{"compound": "Al1 N1", "system": "interstitial silicon (Si_i), charge +2, no free-carrier scattering, 1e20 defects/cm³", "method": "HSE06 (partly with r2SCAN force constants) + T-matrix and Boltzmann transport", "remark": "the same calculation in r2SCAN missed its lab check on dopants that give free carriers; the defect's scattering is probably a little low; rough, as a distortion around the defect is nearly unstable", "⟨τph-def⁻¹⟩ at 2 THz (IFC perturbation only) [ns⁻¹]": 27, "⟨τph-def⁻¹⟩ at 3 THz (IFC perturbation only) [ns⁻¹]": 39, "⟨τph-def⁻¹⟩ at 4 THz (IFC perturbation only) [ns⁻¹]": 31, "⟨τph-def⁻¹⟩ at 6 THz (IFC perturbation only) [ns⁻¹]": 130, "⟨τph-def⁻¹⟩ at 8 THz (IFC perturbation only) [ns⁻¹]": 190, "⟨τph-def⁻¹⟩ at 12 THz (IFC perturbation only) [ns⁻¹]": 220}